First-principles data

Within rev-vdW-DF2//r2SCAN+rVV10, the reaction O-H* + Ru(EtCp)2 → O-Ru(EtCp)* + EtCpH (Ru(EtCp)2 = bis(ethylcyclopentadienyl)ruthenium) on OH-terminated amorphous InGaZnO4 (6.9 OH nm⁻²) (1.16 nm² cell) (remark: not checked against measurements; one patch of a glass that a learned potential made; the slab has a lower form) is found to have a ΔE_rxn (separated reactants → adsorbed products) of 0.10 eV, a reaction energy from the separated reactants to the separated products of 1.79 eV, an E(separated products) − E(separated reactants), with the surface annealed of 1.50 eV and a product desorption energy of 1.69 eV.